Computed values

- Cmc2₁ Ge₂ON₂(110) on a P31c Si₃N₄(101̄0) substrate: r²SCAN+rVV10 W_sep 2.43 J/m², shortest nearest-neighbour distance across the interface 1.71 Å, dipole-induced potential shift at the interface 0.824 eV
- R32 Ga₇Te₁₀(011̄2) on a F4̄3m CdS(110) substrate: r²SCAN+rVV10 W_sep 0.499 J/m², shortest nearest-neighbour distance across the interface 2.34 Å, dipole-induced potential shift at the interface 0.247 eV
- Pa3̄ PdSb₂(110) on a P1̄ Te₃SeO₈(001) substrate: r²SCAN+rVV10 (remark: this method failed a lab check: work of separation) W_sep 0.311 J/m²
- Pnma La₂TiO₅(001) grown on Pnma SrH₂(100): r²SCAN+rVV10 with HSE06 band edges valence band step from the substrate to the film -1.44 eV, conduction band step from the substrate to the film -0.558 eV
- Fd-3m LiGa(110) on Ama2 Sr2GeSe4(100): r²SCAN+rVV10 with HSE06 band edges (remark: this method failed a lab check: a barrier's change between two metals on one substrate) n-SBH 0.829 eV, p-SBH 1.80 eV
- P6₃/mmc NbSe₂(0001) on an I4̄2d AgAlSe₂(103) substrate, lattice match 2: r²SCAN+rVV10 (remark: this method failed a lab check: work of separation) W_sep 0.326 J/m²
- F4̄3m BP(111)A on a Pmc2₁ InGaN₂(010) [wurtzite (10-10)] substrate, lattice match 2: r²SCAN+rVV10 W_sep 3.23 J/m², shortest nearest-neighbour distance across the interface 1.54 Å, dipole-induced potential shift at the interface 0.387 eV
- P3̄m1 HfS₂(0001) on a R3̄m Sb₂Te₃(0001) substrate: r²SCAN+rVV10 W_sep 0.240 J/m², shortest nearest-neighbour distance across the interface 3.58 Å, dipole-induced potential shift at the interface 0.295 eV
- R3̄m RbLuSe₂(101̄1) grown on R3̄m NaHF₂(011̄2): r²SCAN+rVV10 with HSE06 band edges valence band step from the substrate to the film 5.24 eV, conduction band step from the substrate to the film -1.51 eV
- Pbca HfO2(010) on P21/c TaON(100): r²SCAN+rVV10 W_sep 3.39 J/m², shortest nearest-neighbour distance across the interface 1.96 Å, dipole-induced potential shift at the interface -0.758 eV
- Pm-3m RuAl(100) on P63/mmc InGaO3(11-20): r²SCAN+rVV10 (remark: this method failed a lab check: work of separation) W_sep 2.73 J/m²
- P1̄ HfZrO₄(110) [baddeleyite (110)] grown on P4₂/mnm ZnF₂(101): r²SCAN+rVV10 with HSE06 band edges valence band step from the substrate to the film 1.42 eV, conduction band step from the substrate to the film 0.636 eV
- I4/mcm TiSb₂(101)/P2₁/c Bi₂O₃(010) interface: r²SCAN+rVV10 with HSE06 band edges (remark: this method failed a lab check: a barrier's change between two metals on one substrate) n-SBH 0.536 eV, p-SBH 2.52 eV
- orthorhombic Pd₂V (013) surface (Immm, #71): r2SCAN surface formation energy 1.83 J/m²
- R3̄m RbLuO₂(101̄4) on a F4̄3m CdSe(110) substrate: r²SCAN+rVV10 W_sep 0.555 J/m², shortest nearest-neighbour distance across the interface 2.19 Å, dipole-induced potential shift at the interface -2.35 eV
- P4₂/nmc HfO₂(001) grown on R3̄ MgTiO₃(0001), lattice match 4: r²SCAN+rVV10 with HSE06 band edges valence band step from the substrate to the film -0.388 eV, conduction band step from the substrate to the film 0.650 eV